First-principles data

DFT-LDA predicts that NbCo2Ti in Fm-3m, no. 225 has a D(E) averaged from about 0.2 eV below to about 0.2 eV above E_F of 1.641 states/eV per atom, an average band velocity magnitude at E_F of 2.826 10⁵ m/s and a maximum spin magnetic moment on a single atom of 0.000 Bohr magnetons.
r2SCAN meta-GGA predicts that Si3C in R3m, no. 160 (pressure: 7.5 GPa) (remark: doubtful: the k-mesh, or the interpolation on it, may be too coarse) has a D(E) averaged from about 0.2 eV below to about 0.2 eV above E_F of 0.194 states/eV per atom, an average band velocity magnitude at E_F of 8.482 10⁵ m/s, a Drude ħω_p (rms average over x, y and z) of 5.388 eV, a basal-plane Drude plasma energy ħω_p of 5.628 eV, a c-axis Drude plasma frequency of 4.875 eV and a (ρλ)_avg over directions of 15.34 10⁻¹⁶ Ω m².
r2SCAN meta-GGA gives YMoPb in P4/nmm, no. 129 (at the lattice parameters of YMoGe) a D(E) averaged from about 0.2 eV below to about 0.2 eV above E_F of 0.798 states/eV per atom.
GAM predicts that ScPdCoIn in F-43m, no. 216 has a D(E) averaged from about 0.2 eV below to about 0.2 eV above E_F of 0.503 states/eV per atom, an average band velocity magnitude at E_F of 4.283 10⁵ m/s, a DOS spin polarization near E_F of 7.46 %, a Voigt–Reuss–Hill shear modulus of 61.22 GPa, a Young's modulus (Voigt–Reuss–Hill average) of 152.9 GPa and a c11 of 153.4 GPa.
GGA-PBEsol gives Mg2PtAg in Pmmm a D(E) averaged from about 0.2 eV below to about 0.2 eV above E_F of 0.288 states/eV per atom, an average band velocity magnitude at E_F of 9.448 10⁵ m/s, a Voigt–Reuss–Hill shear modulus of 24.99 GPa, a Young's modulus (Voigt–Reuss–Hill average) of 68.88 GPa, a Drude ħω_p (rms average over x, y and z) of 7.245 eV and a (ρλ)_avg over directions of 10.04 10⁻¹⁶ Ω m².
GGA-PBEsol gives TaNbSi3As in Cm, no. 8 (at the lattice parameters of TaNbAsP3) a D(E) averaged from about 0.2 eV below to about 0.2 eV above E_F of 0.736 states/eV per atom.
HSE06 hybrid DFT predicts that Ba2N2H in C2/c (+2% biaxial strain in the (001) plane, other dimensions held) has a D(E) averaged from about 0.2 eV below to about 0.2 eV above E_F of 0.151 states/eV per atom.
GGA-PBEsol gives In4BP5 in R3m, no. 160 a D(E) averaged from about 0.2 eV below to about 0.2 eV above E_F of 0.035 states/eV per atom, a Voigt–Reuss–Hill shear modulus of 25.18 GPa, a Young's modulus (Voigt–Reuss–Hill average) of 67.73 GPa, a c11 of 95.35 GPa, a c12 of 64.38 GPa and a c13 of 45.56 GPa.
rVV10 gives Na2RuBr6 in R-3 a D(E) averaged from about 0.2 eV below to about 0.2 eV above E_F of 0.592 states/eV per atom, a DOS spin polarization near E_F of -99.70 % and a maximum spin magnetic moment on a single atom of 1.358 Bohr magnetons.
r2SCAN meta-GGA predicts that Ga3AlN2Sb2 in P3m1 has a D(E) averaged from about 0.2 eV below to about 0.2 eV above E_F of 0.220 states/eV per atom.
HSE06 hybrid DFT predicts that AuCuIn4 in P4/mmm (-0.5% biaxial strain in the (110) plane) has a D(E) averaged from about 0.2 eV below to about 0.2 eV above E_F of 0.295 states/eV per atom, a strain energy of 0.416 meV per atom and a mean biaxial stress (tension positive) of -0.618 GPa.
GGA-PBEsol predicts that CaAu2Sn2 in I4/mmm, no. 139 has a D(E) averaged from about 0.2 eV below to about 0.2 eV above E_F of 0.337 states/eV per atom.
r²SCAN+SOC gives Nb4CP2N in P-3m1, no. 164 a D(E) averaged from about 0.2 eV below to about 0.2 eV above E_F of 0.429 states/eV per atom.
HSE06 hybrid DFT gives SrAlF6 in Fm-3m, no. 225 (biaxially strained by +3.6% in the (001) plane) a D(E) averaged from about 0.2 eV below to about 0.2 eV above E_F of 1.583 states/eV per atom, a strain energy of 15.51 meV per atom and a mean biaxial stress (tension positive) of 3.210 GPa.
AM05 predicts that ZrGa2-type TiAl2 (biaxially strained by -3% in the (100) plane) has a D(E) averaged from about 0.2 eV below to about 0.2 eV above E_F of 0.466 states/eV per atom, a strain energy of 22.18 meV per atom and a mean biaxial stress (tension positive) of -7.947 GPa.
mBEEF predicts that Zr2CS MAX phase (biaxially strained by +3% in the (10-10) plane) has a D(E) averaged from about 0.2 eV below to about 0.2 eV above E_F of 0.210 states/eV per atom.